Simulation summary

| Crystal | Symmetry | System | measured | Theory | Elastic constant C44 [GPa] | Poisson's ratio (Hill average) | Longitudinal speed of sound in a polycrystal [km/s] | Transverse speed of sound in a polycrystal [km/s] | Elastic Debye temperature [K] |
|---|---|---|---|---|---|---|---|---|---|
| TaMoN2 | P-6m2, hexagonal | - | - | PET-OMat-S (machine-learned potential) | 162.1 | 0.278 | 7.069 | 3.919 | 592.4 |
| TiNb2 | P-3m1, trigonal | keeping the TiW2 lattice | - | MACE-MPA-0 (machine-learned potential) | 40.70 | 0.437 | 6.028 | 2.012 | 269.9 |
| chalcopyrite CdSnAs2 | - | - | transverse speed of sound 2.06 km/s, Debye temperature 223 K (from elastic constants) | PET-OMAD-S (machine-learned potential) | 33.04 | 0.302 | 3.918 | 2.086 | 228.5 |
| MgGeO2 | R-3m, rhombohedral | - | - | SevenNet-l3i5 (machine-learned potential) | 54.28 | 0.360 | 7.509 | 3.512 | 521.3 |